Calculated properties

## gas-phase reaction Si(CH3)3(N(C(CH3)(NCH3))(CH3)) → HMe-amd + Si(CH2)(CH3)2, HMe-amd: N,N'-dimethylacetamidine
r2SCAN+rVV10//PBE0-D3(BJ) results
remark: not checked against measurements
reaction enthalpy at 298 K: 263.4 kJ/mol

## gas-phase reaction Ru(cymene)(chd) → Ru(chd) + cymene, chd: 1,3-cyclohexadiene, cymene: p-cymene
ωB97M-V//PBE0-D3(BJ) results
remark: not checked against measurements; unsure, as CCSD(T) disagrees
reaction enthalpy at 298 K: 315.2 kJ/mol

## gas-phase reaction BCl2(OiPr) → BHCl2 + Me2CO
ωB97M(2)//PBE0-D3(BJ) results
remark: not checked against measurements
reaction enthalpy at 298 K: 188.6 kJ/mol

## the gas-phase reaction SiF3(NEt2) → SiHF3 + EtN=CHMe
ωB97M-V//PBE0-D3(BJ) results
remark: not checked against measurements
reaction enthalpy at 298 K: 150.0 kJ/mol
Gibbs energy of reaction at 298 K and 1 bar: 100 kJ/mol
Gibbs energy of reaction at 500 K and 1 bar: 63 kJ/mol
Gibbs energy of reaction at 700 K and 1 bar: 27 kJ/mol

## abstraction reaction InCl$_{3}$ + CH$_{3}$ → InCl$_{2}$ + CH$_{3}$Cl in the gas phase
r2SCAN-D4//ωB97X-D3(BJ) results
reaction enthalpy at 298 K: 13.6 kJ/mol

## reaction of SiHCl$_{3}$ with Si$_{2}$Cl$_{6}$ to form SiHCl$_{2}$SiCl$_{3}$ and SiCl$_{4}$ in the gas phase
ωB97M-V//ωB97X-D3(BJ) results
remark: not checked against measurements
reaction enthalpy at 298 K: 7.8 kJ/mol
Gibbs energy of reaction at 100 °C and 1 bar: 5.9 kJ/mol
Gibbs energy of reaction at 200 °C and 1 bar: 5.3 kJ/mol
Gibbs energy of reaction at 300 °C and 1 bar: 4.7 kJ/mol
Gibbs energy of reaction at 400 °C and 1 bar: 4.0 kJ/mol

## gas-phase reaction SiMeCl3 + NH3 → SiCl3(NH2) + CH4
CCSD(T)//PBE0-D3(BJ) results
reaction enthalpy at 298 K: -55.3 kJ/mol

## gas-phase oxidative addition RhCp(CO) + HCl → RhHCpCl(CO)
PBE0-D3(BJ)//ωB97X-D3(BJ) results
remark: the same calculation in ωB97M-V missed its lab check on transition metals' reaction enthalpies
reaction enthalpy at 298 K: -156.8 kJ/mol

## gas-phase reaction Ru(CH2CHCHCH2)(PhEt) → Ru(PhEt) + CH2CHCHCH2, PhEt: ethylbenzene
ωB97M-V//PBE0-D3(BJ) results
remark: not checked against measurements; unsure, as CCSD(T) disagrees
reaction enthalpy at 298 K: 338.8 kJ/mol

## gas-phase oxidative addition RhCp + NH3 → RhH(NH2)Cp
CCSD(T)//ωB97X-D3(BJ) results
remark: the same calculation in ωB97M-V missed its lab check on transition metals' reaction enthalpies
reaction enthalpy at 298 K: -146.0 kJ/mol

## gas-phase reaction TiF$_{4}$ + CH$_{3}$OH → Ti(CH$_{3}$O)F$_{3}$ + HF
PW6B95-D3(BJ)//ωB97X-D3(BJ) results
remark: the same calculation in ωB97M-V missed its lab check on transition metals' reaction enthalpies
reaction enthalpy at 298 K: 15.5 kJ/mol

## gas-phase protolysis Ru(EtCp)(dmpd) + CH3OH → Ru(CH3O)(dmpd) + EtCpH, EtCpH: 1-ethylcyclopentadiene, dmpd: 2,4-dimethylpentadienyl
PW6B95-D3(BJ)//ωB97X-D3(BJ) results
remark: the same calculation in ωB97M-V missed its lab check on transition metals' reaction enthalpies
reaction enthalpy at 298 K: 212.0 kJ/mol

## reaction of TaI$_{5}$ with SiH$_{2}$Cl$_{2}$ to form Ta(SiHCl$_{2}$)I$_{4}$ and HI in the gas phase
ωB97M-V//ωB97X-D3(BJ) results
remark: not checked against measurements
reaction enthalpy at 298 K: 83.1 kJ/mol
Gibbs energy of reaction at 100 °C and 1 bar: 88.2 kJ/mol
Gibbs energy of reaction at 200 °C and 1 bar: 89.7 kJ/mol
Gibbs energy of reaction at 300 °C and 1 bar: 91.1 kJ/mol
Gibbs energy of reaction at 400 °C and 1 bar: 92.5 kJ/mol

## gas-phase reaction SnCl$_{2}$ + HCOOH → Sn(HCOO)Cl + HCl
PW6B95-D3(BJ)//ωB97X-D3(BJ) results
reaction enthalpy at 298 K: 2.8 kJ/mol

## the gas-phase reaction AlMe2(NHEt) → AlMe2(NH2) + C2H4
PBE0-D3(BJ) results
remark: not checked against measurements
reaction enthalpy at 298 K: 76.8 kJ/mol
reaction entropy at 298 K and 1 bar: 145 J/(mol K)

## gas-phase reaction AsH2(tBu) + HF → AsH2F + isobutane
PBE0-D3(BJ) results
reaction enthalpy at 298 K: -12.1 kJ/mol
reaction entropy at 298 K and 1 bar: 21 J/(mol K)

## gas-phase reaction HfCl3(OEt) → HfHCl3 + MeCHO
ωB97M(2)//PBE0-D3(BJ) results
remark: not checked against measurements
reaction enthalpy at 298 K: 270.3 kJ/mol

## gas-phase reaction CH3OH → CH2OH + H
RPBE//PBE0-D3(BJ) results
remark: not checked against measurements
reaction enthalpy at 298 K: 373.0 kJ/mol

## the gas-phase ligand exchange MoO2Cl2 + Al(CH3)3 → MoO2(CH3)Cl + Al(CH3)2Cl
CCSD(T)//ωB97X-D3(BJ) results
remark: not checked against measurements
reaction enthalpy at 298 K: -52.5 kJ/mol

## gas-phase reaction Ti(nPr)(OMe)3 → TiH(OMe)3 + propene
ωB97M-V//PBE0-D3(BJ) results
remark: not checked against measurements
reaction enthalpy at 298 K: 109.3 kJ/mol
Gibbs energy of reaction at 298 K and 1 bar: 61 kJ/mol
Gibbs energy of reaction at 500 K and 1 bar: 26 kJ/mol
Gibbs energy of reaction at 700 K and 1 bar: -10 kJ/mol

## gas-phase reaction PI3 + H2O → PI2(OH) + HI
ωB97M(2)//PBE0-D3(BJ) results
remark: not checked against measurements
reaction enthalpy at 298 K: 0.6 kJ/mol

## gas-phase reaction CoCl2 + SiH4 → CoHCl + SiH3Cl
CCSD(T)//PBE0-D3(BJ) results
remark: not checked against measurements
reaction enthalpy at 298 K: 71.1 kJ/mol

## gas-phase reaction Ga(acac)3 + HF → GaF(acac)2 + Hacac, acac: acetylacetonato
PBE0-D3(BJ) results
remark: not checked against measurements
reaction enthalpy at 298 K: 12.0 kJ/mol
reaction entropy at 298 K and 1 bar: 67 J/(mol K)

## gas-phase reaction Al(iPr-amd)(CH3)2 → Al(CH3)3 + CH3CH(CH3)NCNCH(CH3)CH3, iPr-amd: N,N'-diisopropylacetamidinate
RPBE//PBE0-D3(BJ) results
remark: not checked against measurements
reaction enthalpy at 298 K: 185.7 kJ/mol